Simulation summary

At the r2SCAN+rVV10 on r2SCAN geometries level, cleavage through a sheet of Fe on Mo sites in the (001) plane of MoSi2 (space group I4/mmm) (C11b structure, 2.44 Fe per nm² or 1 per 4 primitive cells of the plane, neutral cell, cut between atomic planes 1.33 Å apart, with Si outermost on both sides) (remark: not checked against measurements) shows a change in rigid work of separation per Fe atom relative to the pure crystal of -0.97 eV, a critical stress σc for rigid cleavage, estimated at the r²SCAN peak-stress opening of 34.2 GPa and an estimated change in peak cohesive stress (σ_max − σ_max,pure)/σ_max,pure at the r2SCAN peak-traction opening of -5.9 %.